Simulation summary

| formula | space group | case | theory | result |
|---|---|---|---|---|
| Sc4InBiO | P21/m | neutral Sc vacancy (site 2 of 3), 28-atom cell | DFT-r2SCAN | density of states within about 0.4 eV of the Fermi level 0.708 states/eV per atom |
| Y4Ru3Rh | P4/mmm | neutral Rh vacancy, 32-atom cell | DFT-HSE06 | density of states within about 0.4 eV of the Fermi level 0.476 states/eV per atom |
| La3Ir2 | R-3 | - | DFT-HSE06 | density of states within about 0.4 eV of the Fermi level 0.645 states/eV per atom |
| AgInPd₂Sc₄ | No. 166 | - | vdW-DF2 | density of states within about 0.4 eV of the Fermi level 0.921 states/eV per atom |
| Al₄PdY₅ | No. 123 | - | DFT-PBEsol | density of states within about 0.4 eV of the Fermi level 0.498 states/eV per atom |
| Ba₃Ga₂In₃ | No. 194 | neutral vacancy on the Ga sublattice (V_Ga), cell size N_atoms = 32 | r²SCAN+SOC | density of states within about 0.4 eV of the Fermi level 0.486 states/eV per atom |
| GeRh₂SiSr | No. 67 | - | DFT-PBEsol | density of states within about 0.4 eV of the Fermi level 0.509 states/eV per atom |
| LiCu3MnSe4 | P-43m | neutral Cu-on-Mn antisite, 36-atom cell | DFT-PBEsol | density of states within about 0.4 eV of the Fermi level 0.558 states/eV per atom; spin polarisation near the Fermi level 39.87 %; net spin moment of the cell 7.151 μB; largest spin moment on one atom 2.861 μB |
| BPd₃ | No. 62 | Pt-for-Pd substitution (Pt_Pd) (13-fold site), 1 out of 24 | DFT-HSE06 | density of states within about 0.4 eV of the Fermi level 0.274 states/eV per atom |
| HfN₄Ti₂V | No. 99 | Zr-for-Ti substitution (Zr_Ti) (site 1 of 2), 1 out of 8 | DFT-HSE06 | density of states within about 0.4 eV of the Fermi level 0.407 states/eV per atom |
| AuGaMg₂Sr | No. 107 | Zn-for-Mg substitution (Zn_Mg), 1 out of 10 | DFT-PBEsol | density of states within about 0.4 eV of the Fermi level 0.560 states/eV per atom |
| Ti3SnC | C2/m | Ta substituting for Ti (site 2 of 2), 1 in 18 | GAM | density of states within about 0.4 eV of the Fermi level 0.912 states/eV per atom |
| Sb₁₀Se₃ | No. 166 | Br-for-Se substitution (Br_Se) (6-fold site), 1 out of 12 | r²SCAN+rVV10 | density of states within about 0.4 eV of the Fermi level 0.195 states/eV per atom |
| GaY₃Zn₂ | No. 123 | - | DFT-PBEsol | density of states within about 0.4 eV of the Fermi level 0.785 states/eV per atom |
| Ba₂GaIn₄Zn₃ | No. 21 | - | DFT (LDA) | density of states within about 0.4 eV of the Fermi level 0.377 states/eV per atom |
| AuIn2 | Fm-3m | - | PBEsol+SOC | density of states within about 0.4 eV of the Fermi level 0.346 states/eV per atom |
| V2Mo | Fd-3m | neutral V-on-Mo antisite, 24-atom cell | DFT (LDA) | density of states within about 0.4 eV of the Fermi level 0.823 states/eV per atom |
| MgPd9Cu2 | P4/mmm | neutral Mg-on-Pd antisite (site 1 of 4), 48-atom cell | DFT-r2SCAN | density of states within about 0.4 eV of the Fermi level 0.800 states/eV per atom |
| TaSn3S4Se4 | Pm | As substituting for Se (site 1 of 3), 1 in 8 | r²SCAN+D3(BJ) | density of states within about 0.4 eV of the Fermi level 0.152 states/eV per atom |
| InMg₅Rh₄ | No. 123 | neutral Mg interstitial (Mgᵢ), cell size N_atoms = 40 | optB88-vdW | density of states within about 0.4 eV of the Fermi level 0.501 states/eV per atom |
| P₂PdRhSr | No. 119 | Li-for-Pd substitution (Li_Pd), 1 out of 5 | DFT-PBEsol | density of states within about 0.4 eV of the Fermi level 0.551 states/eV per atom |
| Mg2ScWO6 | R3 | Li substituting for Mg (site 2 of 2), 1 in 8 | DFT-PBEsol | density of states within about 0.4 eV of the Fermi level 0.495 states/eV per atom |
| Ni₅Sc | No. 191 | Mn-for-Ni substitution (Mn_Ni) (6-fold site), doped with 10% manganese | LDA (VWN) | density of states within about 0.4 eV of the Fermi level 1.141 states/eV per atom; spin polarisation near the Fermi level -10.05 %; net spin moment of the cell 4.17 μB; largest spin moment on one atom 2.625 μB |
| GaHfRh₂ | No. 139 | neutral vacancy on the Hf sublattice (V_Hf), cell size N_atoms = 32 | DFT-HSE06 | density of states within about 0.4 eV of the Fermi level 0.287 states/eV per atom |